compound & symmetry & system & functional & computed lowest direct band-gap energy E$_{dir}$ [eV] & lab value \\
\hline
ordered Ba$_{0.5}$Ca$_{0.5}$S (11$\bar{2}$0) surface & P6$_{3}$/mmc & 10.4 Å thin film & MGGAC & 2.958 & - \\
InGa4As5 & I-4m2 & (100) surface, 4.1 Å film & HSE06 hybrid DFT & 1.975 & Ga0.8In0.2As (alloy, F-43m): band gap = 1.13 eV (film, 300 K, direct, epitaxial single crystal on (100) GaAs, n = 1e17 to 1e18 cm-3, electroreflectance) \\